Computed values

orthorhombic GaLaO3 (Pnma, orthorhombic), +2.4% shear strain between [100] and [010]; PBEsol; lowest optical phonon at the zone centre (negative if imaginary) 68.66 cm⁻¹; mean electronic relative permittivity 5.081; long-wavelength refractive index (mean over directions) 2.254
InNi5 (P-62m, hexagonal); r2SCAN (remark: doubtful: the result may have an error that comes from the set-up or the analysis); lowest optical phonon at the zone centre (negative if imaginary) -120.5 cm⁻¹
Se4SnTe (C2/m, monoclinic); rVV10; lowest optical phonon at the zone centre (negative if imaginary) 46.93 cm⁻¹
Pd2Tl3 (P-3m1), -0.8% biaxial strain in the (10-10) plane; PET-OMat-S (machine-learned potential); lowest optical phonon at the zone centre (negative if imaginary) 46.46 cm⁻¹
CuSn2 (Pnnm), on the lattice of AuSn2; MACE-MPA-0 (machine-learned potential) (remark: doubtful: it relaxed to a cell whose proportions differ from the given one's by over 8%); lowest optical phonon at the zone centre (negative if imaginary) 29.82 cm⁻¹
Mg4AuGa (I422); PET-OMat-S (machine-learned potential); lowest optical phonon at the zone centre (negative if imaginary) 89.07 cm⁻¹
L12-ordered Au3Cu, +3.6% shear strain between [110] and [001]; HISS; lowest optical phonon at the zone centre (negative if imaginary) 83.64 cm⁻¹
Ba2AsPS6 (R3), on the lattice of Ca2AsPS6; HSE06+D3(BJ); lowest optical phonon at the zone centre (negative if imaginary) -81.39 cm⁻¹
CsTe4TlY2 (P-6m2, hexagonal); PBEsol; lowest optical phonon at the zone centre (negative if imaginary) 31.91 cm⁻¹; mean electronic relative permittivity 8.432; long-wavelength refractive index (mean over directions) 2.904
InN2Sc (R3m, rhombohedral), -1.5% biaxial strain in the (0001) plane, other dimensions held; r2SCAN; lowest optical phonon at the zone centre (negative if imaginary) 101.3 cm⁻¹
GeSi3Sn (R3m, rhombohedral); r2SCAN; lowest optical phonon at the zone centre (negative if imaginary) 51.82 cm⁻¹
Cs2PdF3Cl (Amm2); r2SCAN; lowest optical phonon at the zone centre (negative if imaginary) 54.37 cm⁻¹; mean electronic relative permittivity 2.456; long-wavelength refractive index (mean over directions) 1.567